Computed values

crystal  symmetry  method  shear modulus (Hill average) [GPa]  Young's modulus (Hill average) [GPa]  Poisson's ratio (Hill average)  longitudinal speed of sound in a polycrystal [km/s]  transverse speed of sound in a polycrystal [km/s]  elastic Debye temperature [K]
ordered LiBa0.5Sr0.5P  C2/m  PBEsol  34.27  82.09  0.198  5.018  3.081  355.7